Simulation summary

compound; system; method; remark; result
glassy Se0.73Si0.27; -; r2SCAN+rVV10; "a learned potential made the glass; this method failed its lab check; its conductivities tend to be low"; "Allen-Feldman thermal conductivity at 300 K 0.135 W/m-K; thermal diffusivity at 300 K 0.116 mm²/s"
amorphous Ge36Si27Te37; -; r2SCAN+rVV10; a learned potential made the glass; "vibrational specific heat (harmonic, T = 100 K) 0.194 J/g·K; vibrational specific heat (harmonic, T = 150 K) 0.236 J/g·K; vibrational specific heat (harmonic, T = 200 K) 0.261 J/g·K; vibrational specific heat (harmonic, T = 250 K) 0.275 J/g·K; vibrational specific heat (harmonic, T = 300 K) 0.284 J/g·K; vibrational specific heat (harmonic, T = 400 K) 0.294 J/g·K"
glassy Se0.54S0.34Ge0.12; -; r2SCAN+rVV10; a learned potential made the glass; "density (d) 3.528 g cm⁻³; E-modulus 11.184 GPa; mean number of nearest neighbours 2.240; average bond distance 2.282 Å; per-atom formation energy -0.024 eV atom⁻¹"
a-W0.67Ni0.33; -; r2SCAN; "a learned potential made the glass; some cells are partly ordered; this method failed its lab check"; κ_total(600 K) 11.3 W/m-K
glassy Ta0.76La0.16Ti0.08Ox; -; r2SCAN+rVV10; a learned potential made the glass; "density (d) 7.122 g cm⁻³; E-modulus 89.622 GPa; mean coordination of the cations 5.917; average bond distance 2.073 Å; per-atom formation energy -3.175 eV atom⁻¹"
glassy indium zinc oxide (In0.81Zn0.19O1.405); -; r2SCAN+rVV10; "a learned potential made the glass; this method failed its lab check; its conductivities tend to be low"; "Allen–Feldman κ at 100 K 0.469 W/m-K; Allen–Feldman κ at 150 K 0.612 W/m-K; Allen–Feldman κ at 200 K 0.710 W/m-K; Allen–Feldman κ at 250 K 0.775 W/m-K; Allen–Feldman κ at 400 K 0.872 W/m-K; Allen–Feldman κ at 500 K 0.900 W/m-K"
glassy lanthanum-oxygen (40 at.% La and 60 at.% O); Fe_{La} defect, average over sites, Fermi level at the valence band maximum, μ_Fe from bcc Fe and μ_La from double hexagonal close-packed La; r2SCAN; "the same calculation in HSE06 failed its lab check; a learned potential made the glass"; "E_f (q = +1) 3.89 eV; E_f (q = 0) 4.69 eV; E_f (q = -1) 7.07 eV; E_f (q = -2) 10.23 eV"
glassy Sn0.65Zn0.22W0.13Ox; -; r2SCAN+rVV10; a learned potential made the glass; "density (d) 6.506 g cm⁻³; E-modulus 110.916 GPa; mean coordination of the cations 5.495; average bond distance 2.030 Å; per-atom formation energy -1.803 eV atom⁻¹"
glassy Zn0.74Hf0.15Sn0.11Ox; -; r2SCAN+rVV10; a learned potential made the glass; "density (d) 6.598 g cm⁻³; E-modulus 109.777 GPa; mean coordination of the cations 4.731; average bond distance 2.021 Å; per-atom formation energy -2.009 eV atom⁻¹"
glassy silicon-nitrogen-oxygen (40 at.% Si, 40 at.% N and 20 at.% O); Sn_{Si} defect; HSE06; "this method missed its lab check in oxides; a learned potential made the glass"; "standard deviation over sites of the vertical charge transition level above the VBM, charge -1 to 0 0.23 eV; standard deviation over sites of the vertical charge transition level above the VBM, charge -2 to -1 0.50 eV"
glassy Te0.5S0.27Ge0.14P0.09; -; r2SCAN with HSE06's shift; "a learned potential made the glass; this method failed a lab check: Tauc gap, between like materials"; theoretical Tauc gap energy ET 0.880 eV
amorphous Si79B21 oxynitride with 51% N; -; r2SCAN; a learned potential made the glass; low-frequency dielectric constant 5.968
glassy silicon-nitrogen-oxygen (36.4 at.% Si, 18.2 at.% N and 45.5 at.% O); Sn_{Si} defect; HSE06; "this method missed its lab check in oxides; a learned potential made the glass; HSE06 spreads holes too much in silica"; "standard deviation over sites of the vertical charge transition level above the VBM, charge 0 to -1 0.49 eV; standard deviation over sites of the vertical charge transition level above the VBM, charge -1 to 0 0.75 eV; standard deviation over sites of the vertical charge transition level above the VBM, charge -2 to -1 0.50 eV"
glassy Si0.52B0.3Ca0.1La0.08Ox; -; r2SCAN+rVV10; a learned potential made the glass; "longitudinal sound velocity 4.83 km s⁻¹; shear sound velocity 2.83 km s⁻¹"
glassy Hf0.5Si0.23Lu0.14Al0.13Ox; -; r2SCAN with HSE06's shift; a learned potential made the glass; "theoretical Tauc gap energy ET 5.815 eV; refractive index at 633 nm 1.875"
glassy SiBH (atomic ratio Si:B:H = 27:36:37, density 2.069 g/cm³); -; r2SCAN+rVV10; a learned potential made the glass; "minimum thermal conductivity κ_min at 300 K from the Cahill model 1.5 W/m-K; Cahill–Pohl κ_min in the high-temperature limit 2.1 W/m-K; longitudinal sound velocity 8.12 km s⁻¹; shear sound velocity 4.45 km s⁻¹"
amorphous Fe67B21Co12; -; r2SCAN; a learned potential made the glass; "vibrational specific heat (harmonic, T = 100 K) 0.228 J/g·K; vibrational specific heat (harmonic, T = 150 K) 0.329 J/g·K; vibrational specific heat (harmonic, T = 200 K) 0.391 J/g·K; vibrational specific heat (harmonic, T = 250 K) 0.430 J/g·K; vibrational specific heat (harmonic, T = 300 K) 0.456 J/g·K; vibrational specific heat (harmonic, T = 400 K) 0.485 J/g·K"
glassy Zn0.46Sn0.23Ge0.17W0.14Ox; -; r2SCAN+rVV10; a learned potential made the glass; "mean Born effective charge (BEC) on germanium atoms 3.49 e; mean Born effective charge (BEC) on oxygen atoms -1.97 e; mean Born effective charge (BEC) on tin atoms 4.04 e; mean Born effective charge (BEC) on tungsten atoms 5.21 e; mean Born effective charge (BEC) on zinc atoms 2.27 e"
glassy Al0.61Mg0.31Si0.08Ox; -; r2SCAN+rVV10; "a learned potential made the glass; this method failed its lab check; its conductivities tend to be low"; "Allen-Feldman thermal conductivity at 300 K 1.43 W/m-K; thermal diffusivity at 300 K 0.581 mm²/s"
glassy S0.63Sb0.37; -; r2SCAN+rVV10; a learned potential made the glass; "vibrational specific heat (harmonic, T = 100 K) 0.233 J/g·K; vibrational specific heat (harmonic, T = 150 K) 0.292 J/g·K; vibrational specific heat (harmonic, T = 200 K) 0.324 J/g·K; vibrational specific heat (harmonic, T = 250 K) 0.342 J/g·K; vibrational specific heat (harmonic, T = 300 K) 0.353 J/g·K; vibrational specific heat (harmonic, T = 400 K) 0.365 J/g·K"
glassy In0.38Al0.25Zn0.19Sn0.18Ox; -; r2SCAN with HSE06's shift; a learned potential made the glass; refractive index at 633 nm 1.987
glassy Ta0.53W0.24Si0.23Ox; -; r2SCAN; a learned potential made the glass; low-frequency dielectric constant 12.835
glassy Si0.93Ca0.07Ox; -; r2SCAN; a learned potential made the glass; low-frequency dielectric constant 4.593
glassy Hf0.87Sc0.08Si0.05Ox; -; r2SCAN+rVV10; a learned potential made the glass; "density (d) 8.807 g cm⁻³; E-modulus 142.396 GPa; mean coordination of the cations 6.289; average bond distance 2.093 Å; per-atom formation energy -3.683 eV atom⁻¹"